Simulation summary

## a-SiO2 (4.1 OH/nm²), dicarbonyl(methylcyclopentadienyl)(nitrosyl)molybdenum adsorbed on a full inhibitor layer of (dimethylamino)trimethylsilane (bound by SiMe3(NMe2) + H* → SiC3H9* + C2H7N; 2.8 per nm²), less one molecule per cell,, 1.45 nm² supercell, gas pressure 10 Pa
transition-state theory on ωB97M-V//r2SCAN+rVV10 results
remark: not checked against measurements; one patch of a glass that a learned potential made; the slab has a lower form; with estimated vibrations
log10 of the equilibrium fractional coverage by the intact molecule at 250 °C, ignoring reactions: -7.3

## clean (110) facet of W, tricarbonyl(cycloheptatriene)molybdenum adsorbed on a full inhibitor layer of butylphosphonic acid (bound by BuPO3H2 → PC4H10O3* + ½ H2; 5.4 per nm²), 1.48 nm² supercell, gas pressure 10 Pa
transition-state theory on rev-vdW-DF2//r2SCAN+rVV10 results
remark: not checked against measurements; with estimated vibrations
log10 of the equilibrium fractional coverage by the intact molecule at 250 °C, ignoring reactions: -9.6

## a-HfO2 (6.7 OH/nm²), Hf(NO3)4 adsorbed on a full inhibitor layer of aniline (bound by aniline + OH* → C6H6N* + H2O; 4.2 per nm²), 1.19 nm² supercell, gas pressure 10 Pa
transition-state theory on r2SCAN+rVV10 results
remark: not checked against measurements; one patch of a glass that a learned potential made; with estimated vibrations
log10 of the equilibrium fractional coverage by the intact molecule at 250 °C, ignoring reactions: -9.8

## amorphous Si3N4 with 4.3 NH2 and 4.3 NH per nm², carrying the product of N-H* + Ru(dmpd)2 → N-Ru(dmpd)* + Hdmpd, H2 adsorbed, 1.16 nm² cell, gas at 10 Pa
transition-state theory on HSE06-D3(BJ)//r2SCAN+rVV10 results
remark: not checked against measurements; one patch of a glass that a learned potential made; the precursor's own reaction is doubtful; the slab has a lower form
log10 of the equilibrium fractional coverage by the intact molecule at 250 °C, ignoring reactions: -9.4

## O-terminated TiN(111) with 1 ML O on the sites of the next N layer and H on 1/3 of the O atoms, WCl5 adsorbed, 0.93 nm² supercell, gas pressure 10 Pa
transition-state theory on rev-vdW-DF2//r2SCAN+rVV10 results
remark: not checked against measurements; crowded by its periodic images; includes a surface proton's move; the adsorbed molecule is an ion
log10 of the equilibrium fractional coverage by the intact molecule at 250 °C, ignoring reactions: -2.9

## a-Al2O3 (7.2 OH/nm²), WOCl4 adsorbed on a full inhibitor layer of aniline (bound by aniline + OH* → C6H6N* + H2O; 4.5 per nm²), 1.11 nm² supercell, gas pressure 10 Pa
transition-state theory on r2SCAN+rVV10 results
remark: not checked against measurements; one patch of a glass that a learned potential made; the slab has a lower form; with estimated vibrations
log10 of the equilibrium fractional coverage by the intact molecule at 400 °C, ignoring reactions: -9.9

## clean (110) facet of Cu, MoCl5 adsorbed, 1.08 nm² supercell, gas pressure 10 Pa
transition-state theory on r2SCAN+rVV10 results
log10 of the equilibrium fractional coverage by the intact molecule at 250 °C, ignoring reactions: 0.0

## clean (0001) facet of Ru, dicobalt hexacarbonyl tert-butylacetylene adsorbed on a full inhibitor layer of butanethiol (bound by BuSH → C4H9S* + ½ H2; 5.7 per nm²), 1.57 nm² supercell, gas pressure 10 Pa
transition-state theory on r2SCAN+rVV10 results
remark: not checked against measurements; with estimated vibrations
log10 of the equilibrium fractional coverage by the intact molecule at 250 °C, ignoring reactions: -9.5

## disordered RuO2 layer on Ru(0001), with 3.8 OH per nm² (a model of ruthenium's native oxide), H2 adsorbed on a full inhibitor layer of acetylacetone (enol) (bound by Hacac + OH* → C5H7O2* + H2O; 2.5 per nm²), 1.57 nm² cell, gas at 10 Pa
transition-state theory on optB88-vdW//r2SCAN+rVV10 results
remark: r2SCAN+rVV10 missed its lab check on layers' densities and losses; its electronic state is in doubt; may be too slow, as its settled product isn't used; one patch of a glass that a learned potential made
log10 of the equilibrium fractional coverage by the intact molecule at 250 °C, ignoring reactions: -7.2

## clean (111) facet of Pt, tricarbonyl(trimethylenemethane)ruthenium adsorbed on a full inhibitor layer of butylphosphonic acid (bound by BuPO3H2 → PC4H10O3* + ½ H2; 4.8 per nm²), less one molecule per cell,, 1.67 nm² supercell, gas pressure 10 Pa
transition-state theory on r2SCAN+rVV10 results
remark: not checked against measurements; the reference layer relaxed to a lower form; with estimated vibrations
log10 of the equilibrium fractional coverage by the intact molecule at 250 °C, ignoring reactions: -7.1

## amorphous WO3 with 4.1 OH per nm² (a model of tungsten's native oxide), carrying the product of O-H* + Mo(NMe2)4 → O-Mo(NMe2)3* + HNMe2, H2 adsorbed, 1.46 nm² cell, gas at 10 Pa
transition-state theory on rev-vdW-DF2//r2SCAN+rVV10 results
remark: not checked against measurements; one patch of a glass that a learned potential made; the precursor's own reaction is doubtful
log10 of the equilibrium fractional coverage by the intact molecule at 250 °C, ignoring reactions: -7.6

## clean (110) facet of Mo, (cyclopentadienyl)indium adsorbed on a full inhibitor layer of butanethiol (bound by BuSH → C4H9S* + ½ H2; 5.9 per nm²), 1.54 nm² supercell, gas pressure 10 Pa
transition-state theory on optB88-vdW//r2SCAN+rVV10 results
remark: not checked against measurements; with estimated vibrations
log10 of the equilibrium fractional coverage by the intact molecule at 250 °C, ignoring reactions: -9.4